Simulation summary

When zinc blende GaN with Mg on 12.5% of the cation sites and Sn on 12.5% of the cation sites (stress-free, one quasi-random Ga36Mg6Sn6N48 cell) is calculated with r2SCAN+rVV10, the effective number of nearest neighbors of N is 3.9 and the mean N bond length is 1.974 Å.

We ran r2SCAN+rVV10 on layered hexagonal (held flat) GaN with Li on 16.7% of the cation sites and Nb on 16.7% of the cation sites (stress-free, one quasi-random Ga32Li8Nb8N48 cell) and found that its effective number of nearest neighbors of N is 3.9 and its mean N bond length is 1.980 Å.

When rock salt AlN with In on 4.17% of the cation sites and Gd on 4.17% of the cation sites (stress-free, one quasi-random Al44In2Gd2N48 cell) is calculated with r2SCAN+rVV10, the effective number of nearest neighbors of N is 5.8 and the mean N bond length is 2.048 Å.

When GaN:Ca,Si (16.7 and 16.7 cat%, respectively), layered hexagonal structure with the layers fixed flat (epitaxially strained to the (0001) plane of the wurtzite phase at -2% biaxial strain, single Ga<sub>32</sub>Ca<sub>8</sub>Si<sub>8</sub>N<sub>48</sub> SQS) is calculated with r2SCAN+rVV10, the effective number of nearest neighbors of N is 2.9 and the mean N bond length is 1.856 Å.

We ran r2SCAN+rVV10 on AlN:Ca,Zr (16.7 and 16.7 cat%, respectively), layered hexagonal structure with the layers fixed flat (epitaxially strained to the (0001) plane of the wurtzite phase at -1% biaxial strain, single Al<sub>32</sub>Ca<sub>8</sub>Zr<sub>8</sub>N<sub>48</sub> SQS) and found that its effective number of nearest neighbors of N is 3.1 and its mean N bond length is 1.888 Å.

We ran r2SCAN+rVV10 on AlN:Sr,Hf (12.5 and 12.5 cat%, respectively), layered hexagonal structure with the layers fixed flat (fully relaxed Al<sub>36</sub>Sr<sub>6</sub>Hf<sub>6</sub>N<sub>48</sub> supercell, one special quasi-random structure) and found that its effective number of nearest neighbors of N is 4.0 and its mean N bond length is 1.994 Å.

We ran r2SCAN+rVV10 on Be/Ge co-doped rocksalt AlN with 16.7% Be and 16.7% Ge on the cation sites (fully relaxed Al<sub>32</sub>Be<sub>8</sub>Ge<sub>8</sub>N<sub>48</sub> supercell, one special quasi-random structure) and found that its effective number of nearest neighbors of N is 5.4 and its mean N bond length is 1.979 Å.

We ran r2SCAN+rVV10 on layered hexagonal Al<sub>0.75</sub>Sc<sub>0.25</sub>N, held flat, with Si substituted on 6.25% of cation sites and 2.08% of cation sites left vacant for charge compensation (epitaxially strained to the (0001) plane of the wurtzite phase at +1% biaxial strain, single Al<sub>32</sub>Sc<sub>12</sub>Si<sub>3</sub>N<sub>48</sub> SQS) and found that its effective number of nearest neighbors of N is 3.6 and its mean N bond length is 1.893 Å.

We ran r2SCAN+rVV10 on AlN:Li,V (12.5 and 12.5 cat%, respectively), layered hexagonal structure with the layers fixed flat (fully relaxed Al<sub>36</sub>Li<sub>6</sub>V<sub>6</sub>N<sub>48</sub> supercell, one special quasi-random structure) and found that its effective number of nearest neighbors of N is 4.4 and its mean N bond length is 1.934 Å.